La3PdGa3Ge2 in P-62m was studied in DFT-PBEsol, where its density of states within about 0.4 eV of the Fermi energy equals 0.444 states/eV per atom, its GH equals 37.26 GPa, its Young's modulus E in the Hill approximation equals 96.35 GPa, its C11 equals 102.1 GPa, its C12 equals 61.41 GPa and its C13 equals 57.16 GPa. V_Cu[0] in Ba2UCu2S5 in C2/m (30-atom cell, chemical potentials of the pure elements) was studied in DFT-HSE06 (remark: doubtful: it includes the strain energy of another functional's geometry), where its formation energy E_f equals 1.14 eV.